paralaurionite (Pb(OH)Cl), electron carriers; HSE06+SOC; Seebeck coefficient S at T = 600 K and doping concentration 1e+18 cm⁻³: -559 uV/K; Seebeck coefficient S at T = 600 K and doping concentration 1e+19 cm⁻³: -362 uV/K; Seebeck coefficient S at T = 600 K and doping concentration 1e+20 cm⁻³: -174 uV/K; Seebeck coefficient S at T = 600 K and doping concentration 1e+21 cm⁻³: -39 uV/K
Tl2PbMo2O8 (R-3m), electron carriers; r2SCAN+SOC; Seebeck coefficient S at T = 600 K and doping concentration 1e+18 cm⁻³: -674 uV/K; Seebeck coefficient S at T = 600 K and doping concentration 1e+19 cm⁻³: -475 uV/K; Seebeck coefficient S at T = 600 K and doping concentration 1e+20 cm⁻³: -277 uV/K; Seebeck coefficient S at T = 600 K and doping concentration 1e+21 cm⁻³: -87 uV/K
ScGa(BO3)2 (R-3), electrons; HSE06+SOC; Seebeck coefficient S at T = 600 K and doping concentration 1e+18 cm⁻³: -799 uV/K; Seebeck coefficient S at T = 600 K and doping concentration 1e+19 cm⁻³: -600 uV/K; Seebeck coefficient S at T = 600 K and doping concentration 1e+20 cm⁻³: -403 uV/K; Seebeck coefficient S at T = 600 K and doping concentration 1e+21 cm⁻³: -217 uV/K
Ge3Si13 (P1), holes; HSE06+SOC; Seebeck coefficient S at T = 600 K and doping concentration 1e+18 cm⁻³: 584 uV/K; Seebeck coefficient S at T = 600 K and doping concentration 1e+19 cm⁻³: 387 uV/K; Seebeck coefficient S at T = 600 K and doping concentration 1e+20 cm⁻³: 201 uV/K; Seebeck coefficient S at T = 600 K and doping concentration 1e+21 cm⁻³: 60 uV/K